BeCu<sub>2</sub>SiSe<sub>4</sub> in I-42m, substitutional lithium impurity at the beryllium site (Li<sub>Be</sub>) by r²SCAN with HSE06 band edges => transition level above valence band (0/-1) 0.08 eV, transition level below conduction band (0/-1) 1.62 eV
β-Ga<sub>2</sub>O<sub>3</sub> in C2/m, beryllium–vacancy complex (Be<sub>Ga</sub>–V<sub>Ga</sub>) by DFT-r2SCAN (remark: Be_Ga–v_Ga(-4) may not be converged; Be_Ga–v_Ga can rearrange into a lower defect) => transition level above valence band (-3/-4) 1.72 eV
Li2CdSnS4 in Pmn21, F on S's site, site 2a at 0 0.34 0.11 by DFT-HSE06 => transition level above valence band (+1/-1) 2.06 eV, transition level below conduction band (+1/-1) 1.01 eV
tetragonal TiZn<sub>2</sub>O<sub>4</sub>, interstitial zinc (Zn<sub>i</sub>) by DFT-HSE06 (remark: further charges may be stable) => transition level above valence band (+2/+1) 3.53 eV, transition level below conduction band (+2/+1) 0.63 eV
zincblende ZnTe, chlorine–chlorine complex (Cl<sub>Te</sub>–Cl<sub>Te</sub>) by DFT-HSE06 (remark: the host may rearrange around Cl_Te–Cl_Te(0); the host may rearrange around Cl_Te–Cl_Te(-2)) => transition level above valence band (0/-2) 2.15 eV, transition level below conduction band (0/-2) 0.09 eV
ordered BeGeAs<sub>0.5</sub>P<sub>1.5</sub> in C2, beryllium monovacancy (V<sub>Be</sub>) by DFT-HSE06 => transition level above valence band (+2/+1) 0.30 eV, transition level below conduction band (+2/+1) 1.19 eV
Sr4Bi2O9 in P21/c, N on O's site, site 4e at 0.23 0.54 0.47 by DFT-HSE06 => transition level above valence band (+3/+2) 0.66 eV, transition level below conduction band (+3/+2) 1.70 eV
alpha-Al<sub>2</sub>O<sub>3</sub> in R-3c, chlorine–chlorine complex (Cl<sub>O</sub>–Cl<sub>O</sub>) by PBE0 => transition level above valence band (+2/0) 7.46 eV
ordered Mg<sub>0.25</sub>Cd<sub>0.75</sub>S in P-43m, substitutional lithium impurity at the cadmium site (Li<sub>Cd</sub>) by r²SCAN+rVV10 with HSE06 band edges => transition level above valence band (0/-1) 0.52 eV, transition level below conduction band (0/-1) 2.17 eV
sodium hafnium fluoride (Na<sub>5</sub>Hf<sub>2</sub>F<sub>13</sub>) in C2/m, fluorine monovacancy (V<sub>F</sub>), Wyckoff 8j, x = 0.13, y = 0.27, z = 0.93 by DD-RSH-CAM (remark: further charges may be stable) => transition level above valence band (+1/0) 10.78 eV, transition level below conduction band (+1/0) 2.76 eV, transition level above valence band (0/-1) 11.84 eV
mercury rhodium selenide (HgRh<sub>2</sub>Se<sub>4</sub>) in Fd-3m, substitutional terbium impurity at the mercury site (Tb<sub>Hg</sub>) by DD-RSH-CAM (remark: further charges may be stable; 4f levels left out) => transition level above valence band (+1/0) 0.92 eV, transition level below conduction band (+1/0) 0.01 eV
rutile (TiO<sub>2</sub>), substitutional palladium impurity at the titanium site (Pd<sub>Ti</sub>) by r²SCAN with HSE06 band edges (remark: further charges may be stable) => transition level above valence band (-3/-4) 3.05 eV, transition level below conduction band (-3/-4) 0.33 eV
α-quartz SiO<sub>2</sub>, hafnium–oxygen complex (Hf<sub>Si</sub>–O<sub>i</sub>) by PBE0 => transition level above valence band (0/-1) 3.95 eV, transition level above valence band (-1/-2) 4.74 eV
zinc-blende GaP in F-43m, Si on Ga's site next to interstitial H by DFT-r2SCAN => transition level above valence band (+2/0) 0.31 eV
ordered ZnTe<sub>0.25</sub>Se<sub>0.75</sub> in R3m, substitutional dysprosium impurity at the zinc site (Dy<sub>Zn</sub>), 3a (0, 0, 0.75) by r²SCAN+rVV10 with HSE06 band edges (remark: 4f levels left out) => transition level above valence band (+1/0) 1.50 eV, transition level below conduction band (+1/0) 0.02 eV
HgPbP14 in Pnma, C on P's site, site 4c at 0.09 0.25 0.39 by DFT-HSE06 => transition level above valence band (0/-1) 0.64 eV, transition level below conduction band (0/-1) 1.40 eV
bixbyite Sc<sub>2</sub>O<sub>3</sub>, fluorine–zirconium complex (F<sub>O</sub>–Zr<sub>Sc</sub>) by PBE0 => transition level above valence band (+2/+1) 5.11 eV, transition level above valence band (+1/0) 5.17 eV, transition level above valence band (0/-1) 5.89 eV, transition level above valence band (-1/-2) 5.92 eV
yttrium silver telluride (YAgTe<sub>2</sub>) in P-42<sub>1</sub>m, substitutional magnesium impurity at the yttrium site (Mg<sub>Y</sub>) by r²SCAN+rVV10 with HSE06 band edges => transition level above valence band (0/-1) 0.02 eV, transition level below conduction band (0/-1) 1.43 eV
AgZn2AlS4 in I-42m, Sr on Ag's site by DFT-HSE06 => transition level above valence band (+1/0) 3.04 eV, transition level below conduction band (+1/0) 0.04 eV
diamond cubic Si in Fd-3m, Pt on Si's site next to interstitial H by DFT-r2SCAN => transition level above valence band (+1/0) 0.17 eV, transition level above valence band (0/-1) 0.53 eV
4H-SiC in P6<sub>3</sub>mc, boron–chlorine complex (B<sub>Si</sub>–Cl<sub>C</sub>) by DFT-HSE06 => transition level above valence band (+2/+1) 2.25 eV, transition level below conduction band (+2/+1) 0.89 eV, transition level above valence band (+1/0) 2.57 eV, transition level below conduction band (+1/0) 0.57 eV, transition level above valence band (0/-1) 3.06 eV, transition level below conduction band (0/-1) 0.08 eV
Rb4ThMo4O16 in C2/c, F on O's site, site 8f at 0.18 0.29 0.08 by r²SCAN with HSE06 band edges => transition level above valence band (+1/0) 4.14 eV, transition level below conduction band (+1/0) 1.00 eV
In<sub>2</sub>Ca<sub>3</sub>Si<sub>3</sub>O<sub>12</sub> garnet, substitutional nitrogen impurity at the oxygen site (N<sub>O</sub>) by DFT-HSE06 => transition level above valence band (+2/+1) 1.28 eV, transition level below conduction band (+2/+1) 4.38 eV, transition level above valence band (+1/0) 2.14 eV, transition level below conduction band (+1/0) 3.53 eV, transition level above valence band (0/-1) 2.91 eV, transition level below conduction band (0/-1) 2.75 eV
B20 RuGe in P213, Ge vacancy by r²SCAN with HSE06 band edges => transition level above valence band (0/-1) 0.25 eV, transition level below conduction band (0/-1) 0.36 eV, transition level above valence band (-1/-2) 0.42 eV, transition level below conduction band (-1/-2) 0.19 eV